DFT results

formula, space group, functional, result
Ag2AlTeSe4, P1, r²SCAN+rVV10, imaginary part of the dielectric constant due to interband transitions at 3 eV 10; imaginary part of the dielectric constant due to interband transitions at 5 eV 6.2
LaMgAu2Ga2, P-3m1, DFT (r2SCAN), imaginary part of the dielectric constant due to interband transitions at 0.5 eV 38; imaginary part of the dielectric constant due to interband transitions at 0.75 eV 30; imaginary part of the dielectric constant due to interband transitions at 1 eV 33; imaginary part of the dielectric constant due to interband transitions at 1.25 eV 22; imaginary part of the dielectric constant due to interband transitions at 1.5 eV 21; imaginary part of the dielectric constant due to interband transitions at 2 eV 13